Simulation summary

CCSD(T)//ωB97X-D3(BJ) run on the gas-phase dissociation GaMe2(OAc) → GaMe(OAc) + CH3 (remark: not checked against measurements) finished: bond dissociation energy at 0 K = 3.38 eV
r²SCAN-D4//ωB97X-D3(BJ) run on gas-phase dissociation BMe2(hfac) → BMe(hfac) + CH3, hfac: hexafluoroacetylacetonato (remark: not checked against measurements) finished: bond dissociation energy at 0 K = 1.46 eV
r²SCAN-D4//ωB97X-D3(BJ) run on gas-phase dissociation TiCl3(hmds) → TiCl2(hmds) + Cl, hmds: bis(trimethylsilyl)amido (remark: not checked against measurements) finished: bond dissociation energy at 0 K = 4.29 eV
CCSD(T)//ωB97X-D3(BJ) run on gas-phase dissociation Ta(NEt)I3 → TaI3 + NEt (remark: not checked against measurements; a ground state's spin is unsure) finished: bond dissociation energy at 0 K = 6.48 eV
r²SCAN-D4//ωB97X-D3(BJ) run on gas-phase dissociation LaCp2(SH) → LaCp(SH) + Cp (remark: not checked against measurements) finished: bond dissociation energy at 0 K = 4.19 eV
r²SCAN-D4//ωB97X-D3(BJ) run on gas-phase dissociation ScCl2(NMe2) → ScCl(NMe2) + Cl (remark: not checked against measurements) finished: bond dissociation energy at 0 K = 5.42 eV
PBE0-D3(BJ)//ωB97X-D3(BJ) run on gas-phase dissociation MnCp(CO)2(CNMe) → MnCp(CO)(CNMe) + CO, CNMe: methyl isocyanide (remark: not checked against measurements; the double hybrid and the other functionals disagree; a ground state's spin is unsure) finished: bond dissociation energy at 0 K = 1.93 eV
r²SCAN-D4//ωB97X-D3(BJ) run on gas-phase dissociation MoCl2(NCMe)2 → MoCl(NCMe)2 + Cl, NCMe: acetonitrile (remark: not checked against measurements) finished: bond dissociation energy at 0 K = 2.76 eV
B2GP-PLYP-D3(BJ)//ωB97X-D3(BJ) run on gas-phase dissociation BMe2(OPh) → BMe2 + OPh (remark: not checked against measurements; spin-contaminated) finished: bond dissociation energy at 0 K = 5.20 eV
CCSD(T)//ωB97X-D3(BJ) run on gas-phase dissociation nacnac → CH3NCCHC(CH3)NCH3 + CH3, parent molecule: the neutral radical of the N,N'-dimethyl-2,4-pentanediiminato ligand (remark: not checked against measurements) finished: bond dissociation energy at 0 K = 1.67 eV
CCSD(T)//ωB97X-D3(BJ) run on IrF(CO)3 → IrF(CO)2 + CO (gas phase) (remark: not checked against measurements) finished: bond dissociation energy at 0 K = 1.32 eV
ωB97M-V//ωB97X-D3(BJ) run on the gas-phase dissociation NbCl4(OtBu) → NbCl3(OtBu) + Cl (remark: not checked against measurements) finished: bond dissociation energy at 0 K = 3.07 eV
ωB97M-V//ωB97X-D3(BJ) run on gas-phase dissociation Zr(OMe)4(SMe2) → Zr(OMe)4 + Me2S (remark: not checked against measurements) finished: bond dissociation energy at 0 K = 0.38 eV
PBE0-D3(BJ)//ωB97X-D3(BJ) run on gas-phase dissociation TiCl3(hfac) → TiCl2(hfac) + Cl, hfac: hexafluoroacetylacetonato (remark: not checked against measurements) finished: bond dissociation energy at 0 K = 2.90 eV
B2GP-PLYP-D3(BJ)//ωB97X-D3(BJ) run on Mg(NiPr2) + Cl channel of gas-phase MgCl(NiPr2) dissociation (remark: not checked against measurements) finished: bond dissociation energy at 0 K = 4.90 eV
ωB97M-V//ωB97X-D3(BJ) run on gas-phase dissociation Mg(SiMe3)2 → Mg(SiMe3) + SiMe3 (remark: not checked against measurements) finished: bond dissociation energy at 0 K = 2.37 eV
PBE0-D3(BJ)//ωB97X-D3(BJ) run on the gas-phase dissociation MnCp(CO)(PF3) → Mn(CO)(PF3) + Cp (remark: not checked against measurements; a ground state's spin is unsure) finished: bond dissociation energy at 0 K = 3.60 eV
B2GP-PLYP-D3(BJ)//ωB97X-D3(BJ) run on the gas-phase dissociation Cr(C6H6)(CO)2 → Cr(C6H6)(CO) + CO (remark: not checked against measurements; a ground state's spin is unsure; spin-contaminated) finished: bond dissociation energy at 0 K = 1.57 eV
r²SCAN-D4//ωB97X-D3(BJ) run on gas-phase dissociation SeH(OSiMe3) → SeH + OSiMe3 (remark: not checked against measurements) finished: bond dissociation energy at 0 K = 2.51 eV
ωB97M-V//ωB97X-D3(BJ) run on the gas-phase dissociation Mg(OH)(dmap) → Mg(dmap) + OH, dmap: 1-dimethylamino-2-propoxo (remark: not checked against measurements) finished: bond dissociation energy at 0 K = 4.99 eV
ωB97M-V//ωB97X-D3(BJ) run on gas-phase dissociation NbCl5(SMe2) → NbCl5 + Me2S (remark: not checked against measurements) finished: bond dissociation energy at 0 K = 0.86 eV
CCSD(T)//ωB97X-D3(BJ) run on gas-phase reaction SbCl3(C5H5N) → SbCl2(C5H5N) + Cl, py: pyridine (remark: not checked against measurements) finished: bond dissociation energy at 0 K = 3.46 eV
r²SCAN-D4//ωB97X-D3(BJ) run on gas-phase dissociation NbCl5(NCMe) → NbCl5 + MeCN, NCMe: acetonitrile (remark: not checked against measurements) finished: bond dissociation energy at 0 K = 0.74 eV
B2GP-PLYP-D3(BJ)//ωB97X-D3(BJ) run on gas-phase dissociation Se(NH2)(NHtBu) → Se(NH2) + NHtBu (remark: not checked against measurements) finished: bond dissociation energy at 0 K = 2.16 eV
PBE0-D3(BJ)//ωB97X-D3(BJ) run on gas-phase reaction NbF5(C5H5N) → NbF4(C5H5N) + F, py: pyridine (remark: not checked against measurements) finished: bond dissociation energy at 0 K = 5.24 eV
PBE0-D3(BJ)//ωB97X-D3(BJ) run on gas-phase dissociation SbCl2(NHtBu) → SbCl(NHtBu) + Cl (remark: not checked against measurements) finished: bond dissociation energy at 0 K = 3.49 eV
B2GP-PLYP-D3(BJ)//ωB97X-D3(BJ) run on THF-ligated MoCl5 losing atomic Cl in the gas phase to form MoCl4(thf), thf: tetrahydrofuran (remark: not checked against measurements) finished: bond dissociation energy at 0 K = 1.99 eV
CCSD(T)//ωB97X-D3(BJ) run on the gas-phase dissociation SiF2(NHtBu) → SiF(NHtBu) + F (remark: not checked against measurements) finished: bond dissociation energy at 0 K = 4.51 eV
B2GP-PLYP-D3(BJ)//ωB97X-D3(BJ) run on gas-phase dissociation V(NHMe)4 → V(NHMe)3 + NHMe (remark: not checked against measurements) finished: bond dissociation energy at 0 K = 3.43 eV
B2GP-PLYP-D3(BJ)//ωB97X-D3(BJ) run on gas-phase dissociation FeCpMe(CO)2 → FeCp(CO)2 + CH3 (remark: not checked against measurements; spin-contaminated) finished: bond dissociation energy at 0 K = 2.09 eV
B2GP-PLYP-D3(BJ)//ωB97X-D3(BJ) run on gas-phase TiCl3(CF3COCHCOCF3) → TiCl3 + CF3COCHCOCF3, hfac: hexafluoroacetylacetonato (remark: not checked against measurements) finished: bond dissociation energy at 0 K = 4.13 eV
B2GP-PLYP-D3(BJ)//ωB97X-D3(BJ) run on the gas-phase dissociation CoCp(CO)(CNMe) → Co(CO)(CNMe) + Cp, CNMe: methyl isocyanide (remark: not checked against measurements; spin-contaminated) finished: bond dissociation energy at 0 K = 3.56 eV